DFT-r2SCAN predicts that Si on P's site at the P core of the 90° Shockley partial in GaP in F-43m (Burgers vector 1/6⟨112⟩, line along ⟨110⟩, glide plane (111), core structure: glide set, with the double-period reconstruction, one defect per 15.4 Å of line) has a distance from Si to its nearest atom (in the bulk, charge -1) of 2.35 Å and a Löwdin charge of Si (in the bulk, charge -1) of -0.08 e.

DFT-r2SCAN gives Si on Ga's site at the perfect screw dislocation in GaAs in F-43m (Burgers vector 1/2⟨110⟩, line along ⟨110⟩, core structure: glide set, reconstructed with a double period, one defect per 16.0 Å of line) a distance from Si to its nearest atom (at the core, charge 0) of 2.34 Å, a Löwdin charge of Si (at the core, charge 0) of 0.26 e, a Hirshfeld moment of Si (at the core, charge 0) of 0.04 μB, a distance of its best site from the core's centre (charge 0) of 1.3 Å and an excess Voronoi volume of its best site in the clean core (charge 0) of 5.3 %.

DFT-r2SCAN gives In-site Si at a perfect (undissociated) screw dislocation in InP (indium monophosphide) in F-43m, #216 (Burgers vector 1/2⟨110⟩, line along ⟨110⟩, core structure: glide set, reconstructed with a double period, one defect per 16.7 Å of line) a distance from Si to its nearest atom (at the core, charge +1) of 2.28 Å, a Löwdin charge of Si (at the core, charge +1) of 0.48 e, a distance of its best site from the core's centre (charge +1) of 4.9 Å and an excess Voronoi volume of its best site in the clean core (charge +1) of -2.7 %.